zinc-blende aluminum monophosphide (F-43m, #216), neutral aluminum-site vacancy (VAl), in the aluminum-rich limit, using a cell of 54 atoms by PBE+D3 (remark: doubtful: it includes the strain energy of another functional's geometry) -> ΔE_f 5.06 eV